Simulation summary

Task: estimate the optB88-vdW result for ZrTa₂WC₄ [R3m, No. 160].
Answer: calculated band gap 0.00 eV

Task: estimate the HSE06 result for the (100) surface of HfAuAg [P4/nmm] (10.3 Å film).
Answer: calculated band gap 0.00 eV

Q: What does PBEsol give for Sc₄AlInN₆ [Cmmm, No. 65]?
A: The calculated band gap is 0.34 eV.

Task: estimate the HSE06 result for a (112̄0)-oriented Sc₄Ir₃Ag surface [R3̄m, No. 166] (thickness t = 9.1 Å).
Answer: calculated band gap 0.00 eV

Q: What does HISS give for a (100)-oriented film of La₃PtTe₂ (film thickness ~9 Å, plane indexed on the ordered lattice, S replacing the outermost Te atoms)?
A: The calculated band gap is 0.00 eV.

Task: estimate the HSE06 result for the (010) surface of Hg2Zn3Se3Te2 [Cm] (6.3 Å film).
Answer: calculated band gap 2.06 eV

Task: estimate the HSE12s result for Ba₆CaMg [I4/mmm, No. 139].
Answer: calculated band gap 0.00 eV

Q: What does HSE06 give for the (10-10) surface of Sc3RuGa2Al3 [P-62m] (5.7 Å film)?
A: The calculated band gap is 0.00 eV.

Q: What does HSE06 give for Au₄Ag₂Cd₂Sn [C2/m, No. 12]?
A: The calculated band gap is 0.00 eV.

Q: What does HSE06 give for a (101)-oriented AgSn₄ surface [P4/nbm, No. 125] (thickness t = 8.8 Å)?
A: The calculated band gap is 0.00 eV.

Task: estimate the HSE06 result for a (001)-oriented Ta₄NbC₄ surface [I4/m, No. 87] (thickness t = 6.7 Å).
Answer: calculated band gap 0.00 eV

Q: What does HSEsol+SOC give for the (11-20) surface of Zn2In2O5 [R3m] (6.9 Å film)?
A: The calculated band gap is 2.37 eV.
In experiments on Zn2In2O5 (phase not stated), the band gap is 2.9 eV (3.6e+20 carriers per cm³).

Q: What does HSE06 give for In₄Bi₃SbO₈ [R3̄m, No. 166]?
A: The calculated band gap is 0.00 eV.

Task: estimate the HSE12s result for a (110)-oriented MgLa₂Al surface [Fm3̄m, No. 225] (thickness t = 13.5 Å).
Answer: calculated band gap 0.00 eV

Task: estimate the HSE06 result for a (101)-oriented film of Th₂Ge (thickness ≈ 12 Å, Zn substituted for the outermost Ge).
Answer: calculated band gap 0.00 eV

Q: What does HSE06 give for the (001) surface of PdAu2Al6 [Immm] (19.0 Å film)?
A: The calculated band gap is 0.00 eV.

Q: What does HSE06 give for the (100) surface of Ir4Pt5 [I4/mmm] (12.4 Å film)?
A: The calculated band gap is 0.00 eV.

Q: What does HSE06 give for a (100)-oriented Ti₂TaW₂Mo₄ surface [C2/m, No. 12] (thickness t = 12.7 Å)?
A: The calculated band gap is 0.00 eV.

Q: What does LDA give for Ti₄Au₄AlTl₃ [P4̄3m, No. 215]?
A: The calculated band gap is 0.43 eV.

Task: estimate the M08-SO result for ZnSnWO₆ [P3̄1c, No. 163].
Answer: calculated band gap 7.01 eV

Q: What does LDA give for a (100)-oriented Rb₅Cl₄I surface [C2/m, No. 12] (thickness t = 6.8 Å)?
A: The calculated band gap is 2.60 eV.

Q: What does HSE06 give for a (001)-oriented ScTaGa surface [P4/nmm, No. 129] (thickness t = 14.9 Å)?
A: The calculated band gap is 0.00 eV.

Q: What does HSE12 give for a (101̄0)-oriented Sc₂Ni₃Si surface [P6₃/mmc, No. 194] (thickness t = 8.6 Å)?
A: The calculated band gap is 0.00 eV.

Task: estimate the HISS result for a (112̄0)-oriented CaPtGa surface [P6̄m2, No. 187] (thickness t = 8.6 Å).
Answer: calculated band gap 0.00 eV